- amorphous InGaZnO4 (a-InGaZnO4), O atom (bonded to 1 Ga and 3 Zn; 2.67 Å from the defect) at an O vacancy holding one H (charge -1; as H on metal; the missing O was bonded to 1 In, 1 Ga and 1 Zn; nearest metals Ga at 1.8 Å, Zn at 2.1 Å, In at 2.6 Å, Zn at 2.7 Å and Zn at 3.3 Å): HSE06 on r2SCAN geometries (remark: such values missed their lab check; a learned potential made the glass; it may ionize in a larger cell; metals trap two of the electrons, and in HSE06 such forms are almost never as stable as charge +1; includes a lasting rearrangement of the glass; the sign means little, as η is near 1) nuclear quadrupole coupling constant C_Q of ¹⁷O -2.41 MHz